DFT results

## (100)-oriented CuAg3 surface (P4/nmm, #129), 5.7 Å film
r²SCAN results
electronic density of states near the Fermi level (within about 0.2 eV): 0.290 states/eV per atom

## (001)-oriented PdLaGe2 surface (Cmcm, #63), 8.8 Å film
r²SCAN results
electronic density of states near the Fermi level (within about 0.2 eV): 0.440 states/eV per atom

## ScZrRuGa (P4mm), (110) surface, 9.2 Å film
r2SCAN+SOC results
electronic density of states near the Fermi level (within about 0.2 eV): 0.648 states/eV per atom

## (10-10)-oriented Au5Ba surface (P6/mmm, #191), 8.0 Å film
PBEsol results
electronic density of states near the Fermi level (within about 0.2 eV): 0.632 states/eV per atom

## Nb3N (Pnma), (100) surface, 5.5 Å film
HSE06 results
electronic density of states near the Fermi level (within about 0.2 eV): 0.291 states/eV per atom

## (11-20)-oriented Al3Cu3Ag surface (R3m, #160), 6.9 Å film
r2SCAN+SOC results
electronic density of states near the Fermi level (within about 0.2 eV): 0.345 states/eV per atom

## (10-10)-oriented MoTaAs2 surface (P-3m1, #164), 8.6 Å film
r2SCAN+SOC results
electronic density of states near the Fermi level (within about 0.2 eV): 0.738 states/eV per atom

## Rb2PdPtO4 (Amm2), (010) surface, 9.7 Å film
PBEsol results
electronic density of states near the Fermi level (within about 0.2 eV): 0.777 states/eV per atom

## MgSc3Au2 (P4/mmm)
HISS results
electronic density of states near the Fermi level (within about 0.2 eV): 0.513 states/eV per atom

## IrBa (P6_3/mmc, #194)
r²SCAN results
electronic density of states near the Fermi level (within about 0.2 eV): 0.459 states/eV per atom
average electron speed at the Fermi level: 6.525 10⁵ m/s

## Y2IrSi2 (P4/mbm)
r2SCAN+SOC results
electronic density of states near the Fermi level (within about 0.2 eV): 0.477 states/eV per atom

## Pt3TiSi6 (P3m1, #156)
r²SCAN results
electronic density of states near the Fermi level (within about 0.2 eV): 0.379 states/eV per atom

## Ni4CoFe5, slab cut parallel to the (110) plane, about 8 Å thick ({310} on the underlying tetragonal axes), with Pt for the outermost Fe
v2-sregTM results
electronic density of states near the Fermi level (within about 0.2 eV): 0.816 states/eV per atom
spin polarisation in the vicinity of the Fermi level: -59.89 %
maximum local spin moment: 2.948 μ_B

## Pd3Pt2Fe4 (C2/m, #12)
HSE06 results
electronic density of states near the Fermi level (within about 0.2 eV): 0.336 states/eV per atom
spin polarisation in the vicinity of the Fermi level: -39.75 %
maximum local spin moment: 3.596 μ_B

## (10-10)-oriented Zn2AgY3Mg3 surface (P-62m, #189), 6.5 Å film
PBEsol results
electronic density of states near the Fermi level (within about 0.2 eV): 1.197 states/eV per atom

## (11-20)-oriented NiRu surface (P3m1, #156), 6.6 Å film
HISS results
electronic density of states near the Fermi level (within about 0.2 eV): 0.617 states/eV per atom